Simulation summary

| Crystal | System | Functional | Remark | Indium 3d core-level binding energy minus its mean value in the film without defects [eV] |
|---|---|---|---|---|
| amorphous 4:1:1 indium-gallium-zinc oxide | In atom (neighbours O at 2.11, 2.15, 2.25, 2.30 and 2.55 Å; H at 1.80 Å; nearest metal In at 3.15 Å; 1.8 Å from the defect) at an O vacancy holding one H (charge -1; as H on metal; the missing O was bonded to 4 In; nearest metals In at 1.9 Å, In at 1.9 Å, In at 2.2 Å, In at 2.7 Å and In at 3.9 Å) | r2SCAN ΔSCF | not checked against measurements; a learned potential made the glass; it may ionize in a larger cell; metals trap two of the electrons, and in HSE06 such forms are almost never as stable as charge +1; without the cell's charged background, about 0.2 eV higher per unit of positive charge | -0.08 |